First-principles data

Calculations on an O atom (bonded to 2 Ga and 1 Zn; 2.50 Å from the defect) at an O vacancy holding one H (charge +1; as H on metal; the missing O was bonded to 3 Ga; nearest metals Ga at 1.6 Å, Ga at 2.2 Å, Ga at 2.7 Å, Zn at 3.2 Å and Ga at 3.5 Å) in gallium zinc oxide (amorphous, 2 Ga per 1 Zn) with HSE06 on r2SCAN geometries (remark: such values missed their lab check; a learned potential made the glass; the sign means little, as η is near 1) yield an oxygen-17 quadrupolar coupling C_Q of -4.61 MHz.

With LAK on r2SCAN geometries, we obtain for an O atom (bonded to 2 In and 2 Zn; 3.31 Å from the defect) at an O vacancy (charge +2; the missing O was bonded to 4 In; nearest metals In at 2.6 Å, In at 2.7 Å, In at 2.7 Å, In at 2.8 Å and Zn at 3.4 Å) in indium zinc oxide (amorphous, 1 In per 1 Zn) (remark: such values missed their lab check; a learned potential made the glass; includes a lasting rearrangement of the glass) an oxygen-17 quadrupolar coupling C_Q of 0.87 MHz.

Calculations on an O atom (bonded to 3 In and 1 Zn; 2.78 Å from the defect) at an O vacancy with one H 3.3 Å away (charge -1; as H on metal; the missing O was bonded to 3 In and 1 Zn; the metals nearest to the vacant site are In at 1.8 Å, In at 1.9 Å, In at 2.0 Å, In at 3.4 Å and In at 3.5 Å) in indium zinc oxide (amorphous, 2 In per 1 Zn) with HSE06 on r2SCAN geometries (remark: such values missed their lab check; a learned potential made the glass; metals trap two of the electrons, and in HSE06 such forms are almost never as stable as charge +1) yield an oxygen-17 quadrupolar coupling C_Q of 1.62 MHz.

Calculations on an O atom (bonded to 3 Ga at 1.84 to 1.94 Å) (the highest in coupling of 3 such) in non-crystalline Ga2O3 (non-defective cell, melt-quench realization 7) with HSE06 on r2SCAN geometries (remark: such values missed their lab check; a learned potential made the glass) yield an oxygen-17 quadrupolar coupling C_Q of 7.10 MHz.

Calculations on an O atom (bonded to 3 Ga; 2.38 Å from the defect) at interstitial H (charge +1; as a hydroxyl; nearest metals Ga at 2.4 Å, Ga at 2.4 Å, Ga at 2.5 Å, Ga at 2.9 Å and Zn at 3.1 Å) in gallium zinc oxide (amorphous, 5 Ga per 1 Zn) with LAK on r2SCAN geometries (remark: such values missed their lab check; a learned potential made the glass) yield an oxygen-17 quadrupolar coupling C_Q of 6.01 MHz.

With HSE06 on r2SCAN geometries, we obtain for an O atom (bonded to 2 Ga and 1 Zn at 1.84 to 1.99 Å) in amorphous In-Ga-Zn oxide (In:Ga:Zn = 1:2:1) (defect-free, quenched sample 7) (remark: such values missed their lab check; a learned potential made the glass) an oxygen-17 quadrupolar coupling C_Q of 5.79 MHz.

With r²SCAN, we obtain for an O atom (bonded to 3 In; 3.81 Å from the defect) at an O vacancy with one H 4.1 Å away (charge +1; as H on metal; the missing O was bonded to 4 In; the metals nearest to the vacant site are In at 2.2 Å, In at 2.3 Å, In at 2.5 Å, In at 2.7 Å and Zn at 2.9 Å) in amorphous In-Zn oxide (In:Zn = 5:1) (remark: such values missed their lab check; a learned potential made the glass) an oxygen-17 quadrupolar coupling C_Q of 5.43 MHz and an EFG tensor asymmetry of 0.35.

Calculations on an O atom (bonded to 1 Ga and 2 Zn; 2.83 Å from the defect) at an O vacancy holding one H (charge +1; as H on metal; the missing O was bonded to 3 Ga; nearest metals Ga at 1.9 Å, Ga at 2.4 Å, Ga at 2.8 Å, Zn at 2.9 Å and Zn at 3.4 Å) in gallium zinc oxide (amorphous, 1 Ga per 1 Zn) with LAK on r2SCAN geometries (remark: such values missed their lab check; a learned potential made the glass) yield an oxygen-17 quadrupolar coupling C_Q of 4.43 MHz.

With r²SCAN, we obtain for an O atom (bonded to 2 In and 1 Ga; 2.95 Å from the defect) at an O vacancy (charge 0; the missing O was bonded to 3 In; nearest metals In at 1.6 Å, In at 1.8 Å, In at 2.3 Å, Ga at 3.6 Å and In at 3.8 Å) in indium gallium oxide (amorphous, 3 In per 1 Ga) (remark: such values missed their lab check; a learned potential made the glass) an oxygen-17 quadrupolar coupling C_Q of 6.34 MHz and an EFG tensor asymmetry of 0.45.

Calculations on an O atom (bonded to 2 In and 2 Ga; to 2 In and 1 Ga without the defect; 3.46 Å from the defect) at an O vacancy holding two H (charge +2; as one H on metal and a hydroxyl; the missing O was bonded to 2 Ga and 1 Zn; nearest metals Ga at 1.8 Å, Ga at 1.9 Å, Zn at 2.6 Å, Ga at 2.9 Å and Ga at 3.7 Å) in In-Ga-Zn oxide (amorphous, 1:4:1 metal atomic ratio) with r²SCAN (remark: such values missed their lab check; a learned potential made the glass) yield an oxygen-17 quadrupolar coupling C_Q of -2.06 MHz and an EFG tensor asymmetry of 0.75.

With r²SCAN, we obtain for an O atom (bonded to 1 In and 3 Zn; 3.17 Å from the defect) at an O vacancy holding one H (charge -1; as H on metal; the missing O was bonded to 4 Zn; nearest metals Zn at 1.9 Å, Zn at 1.9 Å, Zn at 2.0 Å, Zn at 2.5 Å and In at 3.0 Å) in indium zinc oxide (amorphous, 1 In per 5 Zn) (remark: such values missed their lab check; a learned potential made the glass; it may ionize in a larger cell; metals trap two of the electrons, and in HSE06 such forms are almost never as stable as charge +1) an oxygen-17 quadrupolar coupling C_Q of 2.53 MHz and an EFG tensor asymmetry of 0.51.

Calculations on an O atom (bonded to 1 Ga and 2 Zn; to 1 Ga and 3 Zn without the defect; 3.45 Å from the defect) at interstitial H (charge -1; as a hydroxyl; nearest metals Zn at 2.2 Å, Zn at 2.4 Å, Zn at 2.4 Å, Zn at 2.5 Å and Zn at 2.6 Å) in gallium zinc oxide (amorphous, 1 Ga per 2 Zn) with HSE06 on r2SCAN geometries (remark: such values missed their lab check; a learned potential made the glass; metals trap two of the electrons, and in HSE06 such forms are almost never as stable as charge +1; includes a lasting rearrangement of the glass; the sign means little, as η is near 1) yield an oxygen-17 quadrupolar coupling C_Q of 4.15 MHz.

With r²SCAN, we obtain for an O atom (bonded to 4 In; 2.56 Å from the defect) at an O vacancy (charge +2; the missing O was bonded to 4 In; nearest metals In at 2.2 Å, In at 2.4 Å, In at 2.6 Å, Ga at 2.7 Å and In at 2.8 Å) in In-Ga-Zn oxide (amorphous, 2:3:1 metal atomic ratio) (remark: such values missed their lab check; a learned potential made the glass) an oxygen-17 quadrupolar coupling C_Q of -2.69 MHz and an EFG tensor asymmetry of 0.74.

Calculations on an O atom (bonded to 3 Ga; 2.90 Å from the defect) at an O vacancy (charge 0; the missing O was bonded to 3 Ga; nearest metals Ga at 1.5 Å, Ga at 1.5 Å, Ga at 3.4 Å, Ga at 3.7 Å and Ga at 3.7 Å) in amorphous In-Ga oxide (In:Ga = 1:5) with r²SCAN (remark: such values missed their lab check; a learned potential made the glass; includes a lasting rearrangement of the glass) yield an oxygen-17 quadrupolar coupling C_Q of 5.61 MHz and an EFG tensor asymmetry of 0.64.

Calculations on an O atom (neighbours Zn at 1.86 Å (which has 3 O), Ga at 1.86 Å (4 O), Zn at 1.95 Å (4 O); 2.97 Å from the defect) at an O vacancy holding one H (charge +1; as H on metal; the missing O was bonded to 4 Zn; nearest metals Zn at 1.8 Å, Zn at 2.1 Å, Zn at 2.7 Å, Zn at 2.8 Å and Ga at 3.5 Å) in amorphous In-Ga-Zn oxide (In:Ga:Zn = 1:3:6) with HSE06 on r2SCAN geometries (remark: such values missed their lab check; a learned potential made the glass) yield an oxygen-17 quadrupolar coupling C_Q of 4.36 MHz and an EFG tensor asymmetry of 0.07.

Calculations on an O atom (bonded to 1 Ga and 2 Zn; 3.53 Å from the defect) at interstitial H (charge -1; as a hydroxyl; nearest metals Zn at 2.3 Å, In at 2.5 Å, Ga at 2.8 Å, In at 3.0 Å and Zn at 3.2 Å) in In-Ga-Zn oxide (amorphous, 5:1:6 metal atomic ratio) with r²SCAN (remark: such values missed their lab check; a learned potential made the glass; it may ionize in a larger cell; metals trap two of the electrons, and in HSE06 such forms are almost never as stable as charge +1; includes a lasting rearrangement of the glass) yield an oxygen-17 quadrupolar coupling C_Q of -2.29 MHz and an EFG tensor asymmetry of 0.65.